optB88-vdW//rev-vdW-DF2 gives conversion of adsorbed Mo((CH3)3CN)2(N(CH3)2)2 into Mo((CH3)3CN)2(CH3NCH2)(N(CH3)2) and an H atom, both adsorbed, on molybdenum (110) precovered by 24.0 B atoms per square nanometre (1.75 nm² cell) (remark: the same calculation in rev-vdW-DF2 missed its lab check on clean surfaces' barriers; the search may have missed a lower arrangement of the layer) an energy barrier for the surface reaction from the adsorbed initial state of 0.91 eV and a saddle-point energy with respect to the gaseous reactant of -3.40 eV. rev-vdW-DF2 gives Cl loss from SiCl3N(C(CH3)(NCH3))(CH3)* to give SiCl2N(C(CH3)(NCH3))(CH3)* + Cl* on the Co/Si-terminated (110) facet of CoSi2 (remark: this method missed its lab check; a lower, chelated state may have been missed; the saddle is mainly another motion than the bond's breaking) an energy barrier for the surface reaction from the adsorbed initial state of 0.40 eV. r²SCAN+rVV10//rev-vdW-DF2 gives loss of CH3CH(CH2)CH3 from adsorbed Zr(CH3CH(CH2)CH3)Cl3, giving ZrCl3* + CH3CH(CH2)CH3* on Al-terminated D023-ZrAl3(110) (remark: the same calculation in rev-vdW-DF2 missed its lab check) an energy barrier for the surface reaction from the adsorbed initial state of 0.61 eV. rev-vdW-DF2 gives the reaction Ni(CO)4* → Ni(CO)3* + CO* on Ni-terminated δ-Ni2Si(100) (axes b < a < c) precovered with 2.9 N(CH3)2 per nm² (1.05 nm² cell) (remark: this method missed its lab check on clean surfaces' barriers; the layer rearranges into a higher form than its reference, and a lower one may exist; an adsorbed state may be short-lived; it may split as it lands; the saddle is mainly another motion than the bond's breaking) an energy barrier for the surface reaction from the adsorbed initial state of 0.00 eV. r²SCAN+rVV10//rev-vdW-DF2 gives *SiClCH3 → *CH3 + *SiCl on the Si-terminated (110) facet of Mo5Si3 (remark: the same calculation in rev-vdW-DF2 missed its lab check) an energy barrier for the surface reaction from the adsorbed initial state of 1.65 eV. rev-vdW-DF2 gives the reaction Ir(CH2CHCHCH2)(Cp)* → Ir(cyclo[CCHCHCHCH])(CH2CHCHCH2)* + H* on Ir(111) precovered with 7.4 O per nm² (1.61 nm² cell) (remark: this method missed its lab check on clean surfaces' barriers) an energy barrier for the surface reaction from the adsorbed initial state of 0.43 eV and a change in apparent activation energy relative to the clean surface, both measured from the gas phase of -0.10 eV. RPBE//rev-vdW-DF2 gives SiH2Cl2(a) → SiHCl2(a) + H(a) on Si-terminated TaSi2(10-12) predosed to a coverage of 15.7 F atoms/nm² (1.53 nm² cell) (remark: the surface itself rearranges; the layer rearranges into a lower form than its reference; it may split as it lands; the layer has a lower arrangement that the search missed; counts from the reactant's rearranged layer; the search may have missed a lower arrangement of the layer; may include a further rebuilding of the surface; the reactant is unbound in this method, so this means little) an energy barrier for the surface reaction from the adsorbed initial state of 2.41 eV. RPBE//rev-vdW-DF2 predicts that the reaction Mo(CO)6* → Mo(CO)5* + CO* on Mo/N-terminated β-Mo2N(001) (remark: only an estimate, as no saddle converged) has an energy barrier for the surface reaction from the adsorbed initial state of 0.28 eV and a saddle-point energy with respect to the gaseous reactant of -0.64 eV. rev-vdW-DF2 gives the reaction SiBr(CH3)2* → Si(CH3)2* + Br* on W(110) (remark: this method missed its lab check) an energy barrier for the surface reaction from the adsorbed initial state of 0.03 eV. rev-vdW-DF2 gives the reaction Al(dmap)I2* → Al(dmap)I* + I* on Al/Cu-terminated η2-CuAl(001) (axes b < c < a) (dmap: 1-dimethylamino-2-propoxide) (remark: this method missed its lab check) an energy barrier for the surface reaction from the adsorbed initial state of 0.28 eV and a saddle-point energy with respect to the gaseous reactant of -2.14 eV. RPBE//rev-vdW-DF2 predicts that Cl loss from SiH3Cl* to give SiH3* and Cl* on the Si-terminated (112) facet of tetragonal-phase MoSi2 already covered by 8.1 Cl adatoms per nm² (1.24 nm² cell) (remark: the surface itself rearranges; the layer has a lower arrangement that the search missed; may include a further rebuilding of the surface; the reactant is unbound in this method, so this means little) has an energy barrier for the surface reaction from the adsorbed initial state of 3.22 eV. optB88-vdW//rev-vdW-DF2 predicts that Al-terminated NiAl(100): AlH2(N(CH3)3)* -> AlH(N(CH3)3)* + H* (remark: the same calculation in rev-vdW-DF2 missed its lab check) has an energy barrier for the surface reaction from the adsorbed initial state of 0.32 eV. RPBE//rev-vdW-DF2 gives the surface reaction COH_ads → CO_ads + H_ads on HfN(100), Hf/N termination an energy barrier for the surface reaction from the adsorbed initial state of 0.88 eV. RPBE//rev-vdW-DF2 gives the reaction cyclo[CCH(O)CHCHCH]* → cyclo[C(O)CCHCHCH]* + H* on Cu(111) an energy barrier for the surface reaction from the adsorbed initial state of 0.50 eV. rev-vdW-DF2 predicts that the reaction AlH2(Me-amd)* → AlH(Me-amd)* + H* on Al/Ru-terminated RuAl(110) (Me-amd: N,N'-dimethylacetamidinate) (remark: this method missed its lab check; the top lies below the separated reactants or products) has an energy barrier for the surface reaction from the adsorbed initial state of 0.06 eV and a saddle-point energy with respect to the gaseous reactant of -3.88 eV. r²SCAN+rVV10//rev-vdW-DF2 gives the conversion of adsorbed CH3OH to adsorbed CH2OH plus adsorbed hydrogen on Ru(0001) covered beforehand by 0.6 p-cymene per nm² (1.59 nm² cell, cymene: p-cymene) (remark: the same calculation in rev-vdW-DF2 missed its lab check on clean surfaces' barriers) an energy barrier for the surface reaction from the adsorbed initial state of 0.67 eV and an activation energy of the reverse reaction from the separately adsorbed products of 0.99 eV.